| Compound | System | Functional | Remark | O 1s binding energy shift in the initial-state approximation, relative to the O mean in the pristine film [eV] | O 1s binding energy shift in the initial-state approximation, relative to the same atom without the defect [eV] |
|---|---|---|---|---|---|
| amorphous In-Ga-Zn oxide (In:Ga:Zn = 4:2:3) | O atom (bonded to 4 In; 3.71 Å from the defect) at an O vacancy (charge 0; the missing O was bonded to 1 In and 2 Ga; nearest metals Ga at 1.5 Å, In at 1.7 Å, Ga at 2.9 Å, In at 3.0 Å and Zn at 3.2 Å) | r2SCAN | not checked against measurements; a learned potential made the glass; with the core hole its sign may differ | -0.13 | -0.30 |